Simulation summary

Q: What does r2SCAN on PBEsol geometries give for randomly distributed Ag_Co substitutional defects in cobalt disilicide (CoSi$_{2}$) (Fm-3m) (5.8 per 100 lattice sites, or 17% of the Co sites)?
A: The density of states at the Fermi level is 0.24 states/(eV atom).

Q: What does PBEsol on HSE06 geometries give for N$_{O}$-F$_{O}$ in θ-alumina (charge -1, spin 1/2, on the O site with 3 Al at a mean 1.83 Å and the O site with 4 Al at a mean 1.93 Å, about C1 symmetry, nucleus: O with 3 Al at 1.78 to 1.88 Å, 3.4 Å from the atom with the most spin) (remark: this charge is never the stable one)?
A: The ¹⁷O A$_{iso}$ is -90.9 MHz, the ¹⁷O anisotropic HFCC A$_{aniso}$ (A∥ = A$_{iso}$ + 2A_aniso) is -4.61 MHz, the C$_{Q}$(¹⁷O) is 3.07 MHz and the net spin within the atom's Voronoi cell is 0.053 electrons.

Task: estimate the DD-PBE0 + transition-state theory with r2SCAN prefactors result for H interstitial defect in amorphous In$_{2}$O$_{3}$ (180-atom sample no. 2) (remark: a learned potential made the glass; the activation energy is too high, to judge by measurements).
Answer: log10 of the pre-exponential factor of the diffusion coefficient in cm²/s, q = +1, from 100 to 400 °C -1.4

Q: What does DFT-r2SCAN give for an O atom (bonded to 3 In and 1 Ga at 1.88 to 2.47 Å) in a-InGaZnO (In:Ga:Zn = 4:1:1) (defect-free, quenched sample 5) (remark: such values missed their lab check; a learned potential made the glass)?
A: The NQCC C_Q for ¹⁷O is 2.52 MHz and the EFG asymmetry parameter η is 0.42.